First-principles data

We ran SevenNet-0 (machine-learned potential) on the point defect Al(B) (site 1 of 2) in orthorhombic SnB4O7 (Pmn2_1) (1-in-16 replacement) and found that its substitution energy E_sub is -0.83 eV.
When the point defect Zn(Ge) (6-fold site) in monoclinic Ca3Mg4Ge4 (calcium magnesium germanide) (C2/m) (1-in-12 replacement) is calculated with optB88-vdW (remark: doubtful: it includes the strain energy of another functional's geometry), the substitution energy E_sub is 1.14 eV.
When the point defect Ge(Fe) in Heusler FeCo2Ga (1-in-8 replacement) is calculated with r2SCAN+rVV10, the substitution energy E_sub is 0.72 eV.
When Zn substituting for Ga in YPt6Ga (P4/mmm) (1 in 4) is calculated with r2SCAN+SOC (remark: doubtful: it includes the strain energy of another functional's geometry), the substitution energy E_sub is 0.29 eV.
We ran r2SCAN+D3(BJ) on the point defect Cd(Zn) in tetragonal Cu2ZnO4 (copper zinc oxide) (I4_1/amd) (1-in-4 replacement) (remark: not the ground state) and found that its substitution energy E_sub is 1.20 eV.
We ran DFT (PBEsol) on Fe substituting for V in HfTi3VN5 (R3m) (1 in 4) (remark: doubtful: two programs disagree under PBEsol) and found that its substitution energy E_sub is 2.46 eV.
When the point defect S(O) (site 3 of 4) in triclinic Fe2Bi5O12 (iron bismuth oxide) (P-1) (1-in-24 replacement) is calculated with r2SCAN+rVV10 (remark: not the ground state; doubtful: it includes the strain energy of another functional's geometry), the substitution energy E_sub is 2.10 eV.
We ran PET-OMat-S (machine-learned potential) on Si substituting for N (next to 3 Ga and 1 In) in InGa3N3As (Cm) (1 in 12) and found that its substitution energy E_sub is 1.03 eV.
We ran r2SCAN meta-GGA on the point defect Ta(Sc) (next to 1 Pd, 4 Rh and 3 Zn) in rhombohedral intermetallic Sc4Rh2PdZn (R-3m) (1-in-16 replacement) and found that its substitution energy E_sub is 1.36 eV.
When the point defect Pb(In) (next to 3 As and 1 P) in monoclinic In4Ga2PAs5 (C2) (1-in-12 replacement) is calculated with SevenNet-0 (machine-learned potential), the substitution energy E_sub is 0.77 eV.
We ran DFT-LDA on the point defect Al(Cr) in hexagonal CrSnO2 (chromium tin oxide) (P6_3/mmc) (1-in-8 replacement) (remark: doubtful: it includes the strain energy of another functional's geometry) and found that its substitution energy E_sub is -2.66 eV.
When Sb substituting for Au in CrMn2AuN (P2) (1 in 6) is calculated with MACE-MPA-0 (machine-learned potential) (remark: doubtful), the substitution energy E_sub is 0.61 eV.
We ran DFT (PBEsol) on the point defect W(Ge) in chalcopyrite CdGeAs2 (I-42d) (1-in-8 replacement) (remark: doubtful) and found that its substitution energy E_sub is 2.28 eV.
We ran r2SCAN meta-GGA on the point defect Ga(Sn) in monoclinic Ag4Sn2Se5 (silver tin selenide) (C2/m) (1-in-6 replacement) and found that its substitution energy E_sub is 0.08 eV.
When the point defect Sn(Al) in purple gold (AuAl2) (1-in-16 replacement) is calculated with SCAN (remark: doubtful: it includes the strain energy of another functional's geometry), the substitution energy E_sub is 1.01 eV.
When the point defect In(Ta) in rhombohedral TaRe3S4Te4 (R3m) (1-in-4 replacement) is calculated with MS-PBEl (remark: doubtful: it includes the strain energy of another functional's geometry), the substitution energy E_sub is 2.17 eV.